Calculated properties

Ti2V2Si3Ni [Pm]; PBE; mean bond length between the Ni site and its 9 nearest neighbours: 2.513 angstrom